DFT results

compound, space group, case, method, remark, result, measured
ordered In0.2Al0.8Sb, "Imm2, #44", "(100) face, 4.5 Å film", vdW-DF-cx, -, VBM depth below vacuum 4.99 eV, -
AuCd-type MoIr, -, "(110) face, 5.9 Å film", DFT-PBE, -, computed electronic band gap 0.00 eV, "bulk MoIr (Pmma): band gap 0 eV (a metal, no gap)"
ordered In0.5Ga0.5As, "C2, #5", "(100) face, 21.1 Å film", DFT-PBE, -, average distance from each atom to its closest neighbor 2.537 Å; extent of the slab's atomic coordinates along the surface normal 19.70 Å; closest atom–atom distance 2.468 Å, -
ordered PbS0.5Se0.5, "P4/mmm, #123", "(110) face, 9.0 Å film", WC, -, electron affinity (EA) 3.76 eV, -
Al3NAs2, "I-4m2, #119", "(100) face, 9.4 Å film", DFT-PBE, -, VBM depth below vacuum 4.68 eV, -
CoAl4, "R-3m, #166", "Mn incorporated on the Co sublattice, 14.3% Mn", DFT-PBE, -, "near-Fermi-level density of states (DOS, window half-width ≈ 0.4 eV) 0.537 states/eV per atom; spin polarization ratio near the Fermi energy -15.40 %; net spin magnetic moment per cell 6.09 μ_B; largest atomic spin magnetic moment 2.838 μ_B", -
CrSbS3, P3m1, "sheet, 3 layers", DFT (LDA), doubtful, work function φ 5.26 eV, -
ordered Si0.5Sn0.5, "P3m1, #156", "(11-20) face, 4.2 Å film, hydrogen-capped", DFT-PBEsol, -, VBM depth below vacuum 4.97 eV, -
HfSnO4, "Cmmm, #65", "N incorporated on the O sublattice (next to 1 Hf and 2 Sn), 1 in 16", DFT-PBE, doubtful, computed largest Eg near the Fermi energy 1.335 eV, -
SbAs3, "R-3m, #166", -, DFT-PBE, -, crystallographic density Dx 5.666 g cm⁻³; average distance from each atom to its closest neighbor 2.599 Å; lattice parameter a 7.914 Å; length of lattice vector c 11.23 Å; mean Sb–neighbor distance (3 nearest neighbors) 2.762 Å; mean As–neighbor distance (3 nearest neighbors) 2.617 Å, -
Cd6Te5Se, "P31m, #157", -, DFT-PBEsol, -, effective mass of electrons 0.04 m₀, -
LiInF4, "Pbcn, #60", "(010) face, 17.6 Å film", PBEsol+D3, doubtful: it includes the strain energy of another functional's geometry, surface formation energy 0.85 J m-2, -